| Formula | Space group | System | Functional | Work function [eV] |
|---|---|---|---|---|
| WSi | P213 | (201) facet | r²SCAN | 4.6 |
| Sm5Pt2Sb | I4/mcm | (112) surface | r²SCAN | 2.8 |
| UPt3 | P63/mmc | (10-13) facet | PBEsol | 4.1 |
| ScGeO | P4/nmm | (001) facet | r²SCAN | 5.0 |
| Zr2W3Si | P63/mmc | (10-11) facet | r²SCAN | 3.5 |
| ZrAu | P4/nmm | (111) facet | LDA | 4.2 |
| Ti2TcAl | Cmcm | (001) facet | r²SCAN | 4.6 |
| La3GaC | Pnma | (011) surface | r²SCAN | 2.8 |